First-principles data

compound; symmetry; system; theory; remark; result
V4FeCo3Pt2Ni6; C2; -; PBEsol; -; E_form -0.16 eV atom⁻¹
monoclinic InAl2NAs2; Cm, monoclinic; silicon-for-nitrogen substitution (SiN), 1 out of 6; r2SCAN+rVV10; -; D(E) averaged from about 0.4 eV below to about 0.4 eV above E_F 0.139 states/eV per atom
hexagonal La3IrNi2Zn3 (10-10); P-62m, hexagonal; t_film = 6.2 Å; r2SCAN; -; D(E) averaged from about 0.2 eV below to about 0.2 eV above E_F 0.691 states/eV per atom
rhombohedral Co3Ni (11-20); R-3m, rhombohedral; t_film = 3.7 Å; r2SCAN+rVV10; doubtful: it includes the strain energy of another functional's geometry; γ_surf 2.87 J/m^2
tetragonal ScNb2Rh9; P4/mmm, tetragonal; -; PBEsol; -; "D(E) averaged from about 0.4 eV below to about 0.4 eV above E_F 0.799 states/eV per atom; G_H 144.0 GPa; Hill-averaged Young's modulus 363.1 GPa; C11 394.2 GPa; C12 182.8 GPa; C13 185.1 GPa"
orthorhombic IrAl3; Pnma, orthorhombic; silicon-for-aluminum substitution (SiAl) (site 1 of 2), 1 out of 24; MACE-MPA-0 (machine-learned potential); -; substitution energy 0.60 eV
trigonal Ag2TeI6; P-31m, trigonal; atomically thin sheet, number of layers: 1; HSE06+D3; -; EA 4.07 eV
Ba2CuZnO4; P4/mmm; Ga substituting for Zn, 1 in 4; PBEsol; -; D(E) averaged from about 0.4 eV below to about 0.4 eV above E_F 0.208 states/eV per atom
cubic Hf2RuRh; Fm-3m, cubic; palladium-for-rhodium substitution (PdRh), 1 out of 8; r2SCAN; -; D(E) averaged from about 0.4 eV below to about 0.4 eV above E_F 0.679 states/eV per atom
orthorhombic SrCuCo2F8 (100); Cmmm, orthorhombic; t_film = 10.2 Å; HISS; -; IP 8.47 eV
Mg6Ga2N; Fm-3m; -; r2SCAN; -; E_form -0.30 eV atom⁻¹
orthorhombic Rh5PtAl6; Cmmm, orthorhombic; neutral rhodium vacancy defect (VRh) (site 3 of 3), 36 atoms per supercell; r2SCAN; -; "avg. 1NN radial relaxation around the defect (+ outward, − inward) -0.035 angstrom; maximum host-atom displacement 0.089 angstrom"
monoclinic Ni2PtAuBi6; Pm, monoclinic; -; PBEsol; -; mean atomic volume 23.4 Å³/atom
triclinic ordered TiTa0.75Nb0.25C2; P-1, triclinic; neutral titanium on the tantalum site (TiTa) (site 1 of 2), 32 atoms per supercell; HSE06; -; D(E) averaged from about 0.4 eV below to about 0.4 eV above E_F 0.232 states/eV per atom
trigonal SrMgAu2Zn2 (11-20); P-3m1, trigonal; t_film = 9.0 Å; r2SCAN; -; "mean nearest-neighbour (NN) spacing 2.728 angstrom; film thickness measured between the outermost atomic centers 6.829 angstrom; smallest interatomic separation 2.534 angstrom"
Hf4Ti2Al3C3; C2/c; neutral Al vacancy (site 2 of 2), 24-atom cell, from the pure elements; PET-OMAD-S (machine-learned potential); -; formation energy 2.12 eV
AgAl3; Pmmn; (001) surface, 11.1 Å film; v2-sregTM; doubtful; work function 4.14 eV
Co2AlSi2; P-3m1; (10-10) surface, 13.5 Å film; r2SCAN; -; "mean nearest-neighbour (NN) spacing 2.263 angstrom; film thickness measured between the outermost atomic centers 12.25 angstrom; smallest interatomic separation 2.243 angstrom"
TiO2-II; Pbcn; La substituting for Ti, 1 in 8; r2SCAN; -; "total magnetic moment per cell 1 Bohr magnetons; largest on-site spin moment 0.356 Bohr magnetons"
tetragonal SrCuGe (110); I41md, tetragonal; t_film = 4.6 Å; vdW-DF3-opt1; -; D(E) averaged from about 0.2 eV below to about 0.2 eV above E_F 0.493 states/eV per atom
monoclinic LaScO3; P21/m, monoclinic; -; HISS+SOC; doubtful; directional harmonic mean hole mass ⟨1/m_h*⟩⁻¹ 2.611 m_0
trigonal In2Ga4PSb5; P3m1, trigonal; neutral antimony on the gallium site (SbGa) (site 2 of 4), 48 atoms per supercell; HSE06; -; calculated electronic gap between occupied and empty levels 0.050 eV
hexagonal Zr3Ir2PdAl3 (10-10); P-62m, hexagonal; t_film = 6.2 Å; r2SCAN+SOC; doubtful: it includes the strain energy of another functional's geometry; γ_surf 2.26 J/m^2
BaCaSb; P4/nmm; -; vdW-DF3-opt1; -; E_form -0.91 eV atom⁻¹
tetragonal Ni4AgAl5; P4/mmm, tetragonal; -; PET-OMat-S (machine-learned potential); -; mean atomic volume 12.9 Å³/atom
AlB2-type UB2 (10-11); -; t_film = 11.0 Å; PBEsol+SOC; doubtful: it includes the strain energy of another functional's geometry; γ_surf 2.97 J/m^2
Zr4PtCu; P4/mmm; -; PBEsol; -; "D(E) averaged from about 0.2 eV below to about 0.2 eV above E_F 0.647 states/eV per atom; G_H 49.99 GPa; Hill-averaged Young's modulus 133.2 GPa; C11 204.8 GPa; C12 87.06 GPa; C13 113.1 GPa"
tetragonal Zr2Ti3VC6; P4/mmm, tetragonal; tantalum-for-zirconium substitution (Ta_Zr), 1 out of 8; PBEsol; -; D(E) averaged from about 0.4 eV below to about 0.4 eV above E_F 0.290 states/eV per atom
monoclinic Ta3Mo (001); P21/m, monoclinic; t_film = 11.0 Å; r2SCAN+SOC; -; calculated band gap 0.00 eV
Sr2CeIrO6; P21/c; (010) surface, 11.7 Å film; HSE06; doubtful: it includes the strain energy of another functional's geometry; γ_surf 1.12 J/m^2
ZrRh3Zn2; P-3m1; Hf substituting for Zr, 1 in 6; r2SCAN; -; substitution energy -0.22 eV
orthorhombic HfAu5 (100); Cmmm, orthorhombic; t_film = 13.0 Å; r2SCAN; doubtful; D(E) averaged from about 0.2 eV below to about 0.2 eV above E_F 0.432 states/eV per atom